DFT results

Ir3Ni in Pm-3m, cubic was studied in HSE12s, where its spin polarization around the Fermi energy equals -39.12 % and its highest spin moment of any atom equals 1.307 μB.
Within PBEsol, NbScO4 in I4_1/a, tetragonal is found to have a conduction-band effective mass of 1.77 m_0.
RuHfSb in F-43m, cubic was studied in LDA (VWN), where its D(E) averaged from about 0.4 eV below to about 0.4 eV above EF equals 1.034 states/eV per atom.
Al3Cu2Rh in P-3m1, trigonal was studied in BLYP, where its mean atomic volume equals 13.9 Å^3/atom.